Computed values

compound, space group, system, theory, remark, formation energy per atom [eV per atom], experiment
Ba2PbTiO6, P4mm, -, DFT (PBE), -, -2.36, -
Zintl phase NaTl, -, -, DFT (PBEsol), -, -0.14, formation enthalpy = -37.6 kJ/mol (B32)
InScSe2, "I4/mcm, No. 140", -, PET-OMAD-S (machine-learned potential), -, -1.00, -
NbPdSe6Ta, -, atomically thin sheet, rVV10, doubtful: it includes the strain energy of another functional's geometry, -0.45, -
LiIn, Fd-3m, -, PBE+D3(BJ), doubtful: it includes the strain energy of another functional's geometry, -0.31, -
AsIMg2, "R3m, No. 160", -, SevenNet-l3i5+D3(BJ) (machine-learned potential), -, -0.74, -
MgO, -, atomically thin sheet, DFT (PBE), -, -2.33, -
CuH2KO2, "C2, No. 5", -, DFT (PBEsol), -, -1.00, -